Ti2PdCu (I4/mmm) was studied in r²SCAN, where its lightness (L*) equals 75, its color coordinate a* equals 5, its CIELAB b* equals 3 and its metric chroma C*_ab equals 6.
Within r²SCAN, Y6SnS5 (C2/m) is found to have a lightness (L*) of 62, a color coordinate a* of -2, a CIELAB b* of -3 and a metric chroma C*_ab of 3.